[GAM] BaSrSi3 [Amm2] (remark: doubtful: it includes the strain energy of another functional's geometry): formation energy = -0.07 eV per atom
[BEEF-vdW] Cu₂NiAlTe₄ [I4̄2m, tetragonal]: density of states within about 0.4 eV of the Fermi level = 0.746 states/eV per atom, energy of mixing from Cu3AlTe4 and Ni3AlTe4 in the I-42m structure = 5.941 meV/atom
[PBEsol] TiVN (100) surface [P2₁/c, monoclinic], 10.0 Å thick: surface energy = 3.12 J/m²
[SevenNet-0+D3(BJ) (machine-learned potential)] Sr₄Zn₃F₁₄ [P6̄2m, hexagonal]: formation energy = -3.25 eV per atom